DFT results

Co2Cu2Ni3 (space group R3m, rhombohedral) | PBEsol+DMFT | highest long-lived on-site d-electron moment in the paramagnetic (PM) phase: 0.958 μ_B | max. d-shell μ_inst: 1.665 μ_B | quasiparticle mass enhancement: 2.303
IrPt5 (space group C2/m, monoclinic), P = 16 GPa | r2SCAN meta-GGA | Debye temperature ΘD from the average sound velocity: 299.5 K